{"formula": "SrAg2Se2", "sg": "P-3m1", "xc": "LDA", "theoretical smallest direct gap [eV]": 0.380}